We ran PBEsol+D3(BJ) on a sheet of MgCd2Cl6 in P-31m (2 layers) and found that its conduction band minimum below the vacuum level is 4.02 eV.
We ran r²SCAN on As substituting for Ge (next to 1 Si and 3 Sn) in Si2GeSn in P3m1 (1 in 8) (remark: doubtful: it includes the strain energy of another functional's geometry) and found that its energy of substitution is 0.14 eV.
When the (110) surface of TiMoGe2Si2 in F222 (4.2 Å film) is calculated with SevenNet-0 (machine-learned potential), the surface energy σ is 0.92 J/m².
We ran PBE on a neutral Ca vacancy in CaAl2Si2 in P-3m1 (under +1% of biaxial strain in the (0001) plane, 30-atom cell) and found that its mean outward NN displacement Δr around the defect is -0.037 angstrom and its largest atomic shift in the host crystal is 0.050 angstrom.
We ran PBE on the (010) surface plane of As4 Ga3 In1 in Cm (8.3 Å thick layer) and found that its mean NN distance is 2.488 angstrom, its film thickness (nucleus to nucleus) is 6.913 angstrom and its shortest nearest-neighbor distance is 2.439 angstrom.
When Sc substituting for Nb in KSrNbPO6 in F-43m (1 in 4) is calculated with r²SCAN, the cell length a is 7.583 angstrom, the ⟨d⟩ from the doped site to its 6 NNs is 2.118 angstrom and the relative change in mean atomic volume is 0.195 %.
When the (010) surface plane of Cd1 Hg3 Te6 Zn2 in Cm (20.1 Å thick layer) is calculated with HSE06, the calculated minimum direct energy gap is 1.288 eV.
We ran PBEsol on B on the Si site (B_Si) in low cristobalite (SiO2) (x_B = 25%) and found that its net magnetic moment of the simulation cell (spin only) is 1 Bohr magnetons and its maximum site-projected spin moment is 0.147 Bohr magnetons.
We ran HSE06 on Bi2 Se1 Te2 in R-3m and found that its calculated widest DOS gap near the Fermi level E_F is 0.495 eV and its calculated energy separation between the highest filled and lowest empty states is 0.495 eV. Experimentally, it has a band gap of 0.3 eV (n-type).
We ran r²SCAN on Cd4 S2 Se1 Te1 in Pm and found that its calculated widest DOS gap near the Fermi level E_F is 0.712 eV and its calculated energy separation between the highest filled and lowest empty states is 0.712 eV.
We ran PBE on Hf1 N8 Zr5 in I-4 and found that its volume per atom is 16.0 Å^3/atom.
When B2 FeCo in Pm-3m is calculated with LAK, the net spin moment is 2.43 μB/atom. Experimentally, it has a saturation moment per atom of 2.35 μB (CsCl type (B2), atomically ordered).
We ran vdW-DF-cx on bcc W and found that its density of electronic states g(E) within roughly 0.4 eV on either side of the Fermi level is 0.473 states/eV per atom.
We ran PBEsol on the (11-20) surface plane of Al1 N2 Y1 in P3m1 (3.4 Å thick layer) and found that its conduction band minimum below the vacuum level is 2.07 eV.
When Ir1 Ni1 Pd2 Si8 in P2/m is calculated with PBEsol, the density of electronic states g(E) within roughly 0.4 eV on either side of the Fermi level is 0.247 states/eV per atom.
When the (100) surface plane of Al1 Cu3 In2 O6 in C2/m (5.1 Å thick layer) is calculated with r2SCAN+rVV10 (remark: doubtful: it includes the strain energy of another functional's geometry), the surface energy σ is 1.64 J/m².